According to HSE, Cd substituting for Al in InAlPAs in I212121 (1 in 8) has a calculated largest gap near E$_{F}$ of 1.602 eV and a calculated occupied-unoccupied gap of 0.000 eV.
At the LAK level, the (10$\bar{1}$0) face of ScAgSe$_{2}$ in #164 (d$_{slab}$ = 16.7 Å) shows a VBM depth below vacuum of 5.71 eV.
According to HSE, a neutral gallium-on-nickel antisite (Ga$_{Ni}$) in Zr$_{4}$NiGa in #97 (24-atom simulation cell) has an electronic density of states near the Fermi level (within about 0.4 eV) of 0.842 states/eV per atom.
At the GGA-PBEsol level, the (100) face of Hf$_{2}$CuIn in #139 (d$_{slab}$ = 6.6 Å) shows a surface energy per unit area of 1.85 J/m^2.
At the MACE-MPA-0+D3(BJ) (machine-learned potential) level, InSiTe$_{3}$ in #12 shows a G$_{H}$ of 13.46 GPa, an E$_{Hill}$ of 35.33 GPa and a ν (Hill average) of 0.313.
According to PBEsol+DMFT, the neutral zinc vacancy (V$_{Zn}$) in CuZn$_{2}$P$_{2}$O$_{8}$ in #2 (26-atom simulation cell) has a max. long-lived d moment (PM state) of 0.239 μ_B and a largest instantaneous d-shell moment m$_{inst}$ of 0.824 μ_B.
At the DFT-LDA level, Sr$_{2}$Ca$_{3}$Bi$_{2}$O$_{2}$ in #115 shows a mean atomic volume of 24.5 A^3/atom.
According to r2SCAN-L, Ru2CoNiAl4 in Cmmm (remark: doubtful: it includes the strain energy of another functional's geometry) has a RuCoAl$_{2}$–RuNiAl$_{2}$ mixing energy (P4/mmm endmembers as reference) of -7.855 meV atom⁻¹.
According to SevenNet-l3i5 (machine-learned potential), a neutral Ir vacancy (next to 3 Fe, 3 Ir and 6 Rh) in Fe2Ir5Rh5 in P-1 (36-atom cell, from the pure elements) (remark: not the ground state) has a defect formation energy of 1.35 eV.
According to DFT-LDA, the (010) surface of TiMo3 in Cmmm (9.0 Å film) (remark: doubtful: it includes the strain energy of another functional's geometry) has a surface energy per unit area of 3.02 J/m^2.
At the r²SCAN level, Mg$_{2}$CdHgSe$_{4}$ in #156 shows a formation energy per atom of -0.98 eV atom⁻¹.
According to MEAM (force field), Zr$_{5}$Ag in #123 (remark: without LO-TO splitting) has a highest-frequency Γ mode without LO–TO splitting of 153 1/cm.
At the r²SCAN level, Au$_{8}$Cu in #139 shows an electronic density of states near the Fermi level (within about 0.2 eV) of 0.256 states/eV per atom.
At the r²SCAN level, Pt substituting for Au in Mg3Au2Zn in P4/mmm (1 in 16) shows a lattice parameter a of 3.302 Å, a cell parameter along the c axis of 9.543 Å, an average distance from the dopant site to its 14 nearest neighbors of 2.977 Å and a volumetric strain based on volume per atom of -0.584 %.
According to r²SCAN, MgZn$_{2}$Se$_{2}$Te in #8 has a lattice parameter a of 7.220 Å, a b-axis lattice constant of 12.63 Å, a cell parameter along the c axis of 4.163 Å, a density of 4.715 g/cm3, a mean nearest-neighbour (NN) spacing of 2.506 Å and an average distance from Te to its 4 nearest neighbors of 2.691 Å.
At the PET-OMat-S (machine-learned potential) level, the (11$\bar{2}$0) face of CaMgAu$_{4}$In$_{2}$ in #166 (d$_{slab}$ = 9.5 Å) shows a surface energy per unit area of 0.60 J/m^2.